Calculations on GaIn2As3 [Imm2] (using the In2GaSb3 cell parameters) with HSEsol yield a calculated band-gap energy of 0.0 eV.
Measurements on Pb0.5Sr0.5TiO3 (alloy) find an optical gap of 3.55 eV (film). Calculations on Ti2PbSrO6 [Pmm2] ((010) in-plane biaxial strain of -2.25%, no out-of-plane cell relaxation) with GLLB-SC yield a calculated band-gap energy of 3.5 eV.
Calculations on ordered Ga0.5Al0.5Sb [Cm] (+1% equibiaxial strain in (001)) with AM05 yield a calculated band-gap energy of 0.0 eV.
Calculations on RhFe3 [Fm-3m] with DFT-PBE yield a calculated band-gap energy of 0.0 eV.
Calculations on NbTi4N5 [R-3m] (+0.75% uniaxial deformation along [11-20]) with DFT-PBE yield a calculated band-gap energy of 0.0 eV.
With SCAN, we obtain for ordered HfSe1.75Te0.25 [Pm] (+1% equibiaxial strain in (001)) (remark: doubtful: so small a gap may close between the k-points) a calculated band-gap energy of 0.0 eV.
With HSE06@PBE, we obtain for NaLaGe2O6 [I-42m] (on the lattice of NaLaSn2O6) a calculated band-gap energy of 0.9 eV.
Calculations on CaH2GeO4 [I-42d] (pressure: 6 GPa) with HSE06@PBE yield a calculated band-gap energy of 6.5 eV.